Calculations on an N vacancy near the SiO2/polar-Al0.25Ga0.75N interfaces (3.9 Å into the Al0.25Ga0.75N from interface 1, the metal face, (0001), of Al0.25Ga0.75N against SiO2, at a site bonded to 2 Al + 2 Ga) with HSE06 (remark: one site in one model; shallow levels aren't counted; includes a wider rearrangement of the stack) yield a thermodynamically stable charge state for EF at the Al0.25Ga0.75N valence band maximum of 3 e and a stable charge q at the Al0.25Ga0.75N conduction-band edge Fermi level position of -1 e.